{"formula": "the aqueous cleavage of the Si-C bond of Si(OH)3-CH3 (a cluster model of a low-k organosilicate) by HF", "case": "4 further explicit waters, etchant at 1 mol/L, associative path", "xc": "B3LYP-D4/C-PCM", "remark": "this method missed its lab check", "Gibbs energy rise at 25 °C (between the two points that set ωB97M-V's barrier) [kJ/mol]": 185.3}
{"formula": "initially bare MgO(100), with O replaced by 2 Cl at 0.7 per nm²", "case": "recoil ejection of Mg from the surface, Mg launched straight out along the surface normal, 4×Mg-O + 1×Mg-Cl bonds, 2.45 Å under the highest atom, A = 1.41 nm², T = 0 K", "xc": "r2SCAN", "remark": "not checked against measurements", "frozen-atom removal energy (to take neutral Mg far away with every atom frozen) [eV]": 10.42}
{"formula": "gaseous SnH2(OMe2)", "case": "name: (dimethyl ether)dihydridotin", "xc": "G0W0@ωB97X-D3(BJ)//ωB97X-D3(BJ)", "binding energy of occupied level 1 (counted from the highest, with levels of like energy grouped) [eV]": 7.9}
{"formula": "gaseous Ni(C2Me2)(CO)2", "case": "name: (2-butyne)dicarbonylnickel", "xc": "G0W0@ωB97X-D3(BJ)//ωB97X-D3(BJ)", "remark": "not checked against measurements", "binding energy of occupied level 13 (counted from the highest, with levels of like energy grouped) [eV]": 15.8, "binding energy of occupied level 14 (counted from the highest, with levels of like energy grouped) [eV]": 15.9, "binding energy of occupied level 15 (counted from the highest, with levels of like energy grouped) [eV]": 16.3, "binding energy of occupied level 16 (counted from the highest, with levels of like energy grouped) [eV]": 18.9, "binding energy of occupied level 17 (counted from the highest, with levels of like energy grouped) [eV]": 21.9, "binding energy of occupied level 18 (counted from the highest, with levels of like energy grouped) [eV]": 23.7}
{"formula": "HfZrO4", "sg": "Pc", "case": "La on Hf's site next to W on Hf's site, polar orthorhombic phase, Hf and Zr in alternate (001) planes, charge -1, spin 1, about C1 symmetry, nucleus: Zr with 7 O at 2.03 to 2.26 Å, 3.45 Å from the atom with the most spin", "xc": "DD-PBE0 on HSE06 geometries", "net spin on the atom (in its Voronoi cell) [electrons]": 0.005}
{"formula": "the reaction Ni(EtCp)* → Ni* + (EtCp)* on Al-terminated NiAl(100)", "xc": "rev-vdW-DF2", "remark": "this method missed its lab check", "activation barrier from the adsorbed reactant [eV]": 1.34}
{"formula": "COOH adsorbed on Mo(110) already carrying 1.8 CH2CHCHCH2 adsorbates per square nanometre", "case": "surface cell area 1.12 nm²", "xc": "rev-vdW-DF2", "remark": "this method missed its lab check on clean surfaces; the layer has a lower arrangement that the search missed", "formation energy (against H2O(g), CH4(g) and H2(g)) [eV]": 0.49, "change in adsorption energy from the clean surface (positive if weaker) [eV]": -0.06}
{"formula": "amorphous Ga-Zn oxide (Ga:Zn = 2:1)", "case": "O atom (bonded to 2 Ga and 1 Zn; 2.33 Å from the defect) at an O vacancy (charge +2; the missing O was bonded to 3 Ga; nearest metals Ga at 1.7 Å, Ga at 1.9 Å, Ga at 2.5 Å, Ga at 3.3 Å and Zn at 3.3 Å)", "xc": "LAK on r2SCAN geometries", "remark": "such values missed their lab check; a learned potential made the glass; includes a lasting rearrangement of the glass", "quadrupole coupling C_Q of ¹⁷O [MHz]": -4.10}
{"formula": "three-step thermal ALD process for TiSi2 with a Ti(C6H6)2 dose, a SiCl4 dose and a H2 dose, in that order, on Si/Ti-terminated C54-TiSi2(131) (cell axes a < b < c)", "case": "doses: 10 Pa for 2 s then 100 Pa for 10 s then 100 Pa for 10 s, with 5 s purges", "xc": "a mean-field microkinetic model on r2SCAN+rVV10//rev-vdW-DF2 (worse than guessing on published processes)", "remark": "this model missed its lab check; the model has no sink for the precursor's carbon, so any that stays limits growth; no growth of TiSi2, with solid SiC favoured; that may be false, as this functional puts deposition too far uphill", "net Si growth per cycle (100 °C) [atoms/nm²]": 0.00, "net Ti growth per cycle (100 °C) [atoms/nm²]": 0.00, "net Si growth per cycle (200 °C) [atoms/nm²]": 0.00, "net Ti growth per cycle (200 °C) [atoms/nm²]": 0.00}
{"formula": "amorphous In-Zn oxide (In:Zn = 1:2)", "case": "O atom (bonded to 4 Zn; 3.10 Å from the defect) at an O vacancy with one H 3.9 Å away (charge -1; as H on metal; the missing O was bonded to 1 In and 3 Zn; the metals nearest to the vacant site are In at 1.7 Å, Zn at 1.8 Å, In at 2.4 Å, In at 2.5 Å and Zn at 3.2 Å)", "xc": "r2SCAN", "remark": "not checked against measurements; a learned potential made the glass; it may ionize in a larger cell; metals trap two of the electrons, and in HSE06 such forms are almost never as stable as charge +1; includes a lasting rearrangement of the glass; without the cell's charged background, about 0.2 eV higher per unit of positive charge; with the core hole its sign may differ", "initial-state O 1s binding-energy shift (relative to its element's mean in the defect-free film) [eV]": 0.12, "initial-state O 1s binding-energy shift (relative to the same atom without the defect) [eV]": -0.18}
{"formula": "α-cristobalite SiO2(101) with 4.9 single silanols per nm²", "case": "band of the bend of OH bonded to Si (mixed with the Si-O stretch of OH bonded to Si; motion of the slab's own bonds; 5 modes per cell) at the reacting site after the step O-MoOCl3* + NH3 → O-MoOCl2(NH2)* + HCl (earlier: MoOCl4 binds at O-H and loses Cl as HCl), 1.6 nm² cell", "xc": "rev-vdW-DF2", "remark": "not checked against measurements; the product may have lower forms", "infrared intensity (per cell, field normal to the surface) [km/mol]": 620}
{"formula": "alpha-Al2O3", "sg": "R-3c", "case": "Sc on Al's site, in its lowest form at each charge", "xc": "HSEsol", "remark": "the supercell may bias an open shell's anisotropy; not checked against measurements", "slope of the formation energy with tensile biaxial strain in the (001) plane (charge -1, Fermi level at the valence band top) [meV/%]": -400, "slope of the formation energy with tensile strain under uniaxial stress along [100] (charge -1, Fermi level at the valence band top, minimum over orientations) [meV/%]": -147, "slope of the formation energy with tensile strain under uniaxial stress along [100] (charge -1, Fermi level at the valence band top, maximum over orientations) [meV/%]": -130}
{"formula": "gaseous CH4", "case": "name: methane", "xc": "G0W0@ωB97X-D3(BJ)//ωB97X-D3(BJ)", "binding energy of occupied level 1 (counted from the highest, with levels of like energy grouped) [eV]": 14.4}
{"formula": "SiO2 on (11-20) 4H-SiC", "case": "C atom (bonded to 3 Si at 1.79 to 1.80 Å; 2.1 Å from the defect's centre; 3.6 Å into the 4H-SiC from the interface) at a Si vacancy (charge -2; spin moment 2 μB; 5.3 Å into the 4H-SiC from the interface) in a stack", "xc": "r2SCAN ΔSCF on HSE06 geometries", "remark": "atoms' shifts narrowly missed their lab check; one small model of the interface; the mean of any spin-split line", "core-level C 1s binding-energy shift (relative to the same atom without the defect) [eV]": -2.65}
{"formula": "polar o-phase (Pca21) ZrO2 (011) film with 12 layers of metal ions and vacuum on both sides", "case": "polar axis ∥ c, adsorbate-free", "xc": "r2SCAN+rVV10", "remark": "not checked against measurements; includes the effect of the field from its faces' net charge; it may have no barrier to the lower form; only metastable", "excess energy per surface area (mean of both faces, relative to the crystal) [J/m²]": 2.153, "energy relative to the bulk monoclinic (P21/c) phase [meV per cation]": 458.4, "energy above the lowest structure found for this film [meV per cation]": 96}
{"formula": "hydroxylated wurtzite ZnO(0001), with 5.6 bridging OH per nm²", "case": "reaction O-Ga(NMe2)2* + H2O → O-Ga(NMe2)(OH)* + HNMe2 (co-reactant's ligand exchange; following O-H* + Ga(NMe2)3 → O-Ga(NMe2)2* + HNMe2; the grafted Ga is bonded to one O and one OH of the surface), 1.08 nm² cell", "xc": "r2SCAN+rVV10", "remark": "this method missed its lab check on barriers; a higher saddle may lie on the way; a lower path may exist; the barrier may be largely the molecule's release from another site; the polar slab has an unscreened field", "activation barrier (from the adsorbed state) [eV]": 1.23, "transition-state energy (relative to the separated reactants) [eV]": -0.12, "reverse barrier (from the adsorbed products) [eV]": 0.63}